First-principles data

We ran PET-OMat-S (machine-learned potential) on TiFeCoPt (space group P4mm) (+2% uniaxial strain along [110]) and found that its E_strain is 3.392 meV/atom and its axial stress under uniaxial loading (tensile positive) is 4.109 GPa.